Simulation summary

In2PSb [Pm, #6], neutral P vacancy (VP) (site 2 of 3), 24-atom supercell / DFT-LDA (remark: doubtful) / net spin magnetization integrated over the cell 0.226 Bohr magnetons / highest spin magnetic moment among all atomic sites 0.039 Bohr magnetons
A-type Y2O3 [P-3m1], Ba substituting for Y, 1 in 18 / TM / net spin magnetization integrated over the cell 0.925 Bohr magnetons / highest spin magnetic moment among all atomic sites 0.112 Bohr magnetons